First-principles data

Calculations on As on N's site next to P on N's site in wurtzite GaN (P63mc) (in its lowest form at each charge) with HSE06 (remark: not checked against measurements) yield an E(+2/+1) - E_VBM of 1.00 eV, a ∂(ε(+2/+1) − E_VBM)/∂P of 6 meV/GPa and a pressure derivative of the (+2/+1) level depth below the conduction-band minimum of 32 meV/GPa.
Calculations on an O atom (bonded to C; accepting an H bond from O) of intact adsorbed CO2 on (001)-oriented monoclinic HfO2 after surface hydroxylation (7.6 × 10¹⁴ OH/cm² in bridging sites) (coverage 0.95 per nm²) with PBEsol ΔSCF on r²SCAN+rVV10 geometries (remark: its lab check passed, but had no case like this; a bond of the surface opens) yield an EB(O 1s) (adsorbate-free surface E_vac = 0, calibrated to one experimental line) of 536.33 eV and a ΔBE(O 1s) vs. the substrate peak of 0.92 eV.
Calculations on La3Rh4Ge4 (Immm) (r2SCAN structure, axes a < b < c) with r²SCAN + Boltzmann transport with a constant relaxation time (remark: this method missed its lab check on Hall coefficients for a constant mean free path; so anisotropic that a polycrystal's value can lie far from the mean) yield an ordinary RH at 295 K (H ∥ a, low-field limit, negative if electron-like) of 11.8 ×10⁻¹⁰ m³/C, an ordinary low-field Hall coefficient RH for B ∥ b at 295 K (negative for electrons) of 0.471 ×10⁻¹⁰ m³/C, a normal Hall coefficient at 295 K in a weak magnetic field parallel to c (negative for n-type conduction) of -3.74 ×10⁻¹⁰ m³/C and a directional mean of the ordinary Hall coefficient for ωcτ ≪ 1 at 295 K (RH < 0 for electrons) of 2.86 ×10⁻¹⁰ m³/C.
Calculations on Cl trapped at a vacancy of Ti in Ti2AlN (P63/mmc) (Cl next to 3 Ti, one Al atom moved from its own site to a site of Ti) with RPBE on rescaled r²SCAN geometries (remark: not checked against measurements) yield an interstitial Cl–vacancy binding energy without zero-point correction (positive = attractive) of 2.40 eV and an Eb(Cl–vacancy) for interstitial Cl (positive = bound, incl. r²SCAN ZPE) of 2.41 eV.